crystal & space group & system & theory & remark & surface energy [J/m²] \\
\hline
TaNiGe & Pnma & (010) surface, 7.5 Å film & LDA & doubtful: it includes the strain energy of another functional's geometry & 2.85 \\
Pb3SnSe4 & No. 123 & (110) slab, 9.1 Å thick film & HISS & doubtful: it includes the strain energy of another functional's geometry & 0.25 \\
PdCuAsO & No. 129 & (100) slab, 3.9 Å thick film & MACE-MPA-0 (machine-learned potential) & - & 0.45 \\
BaHg2 & No. 74 & (110) slab, 4.3 Å thick film & r²SCAN & - & 0.53 \\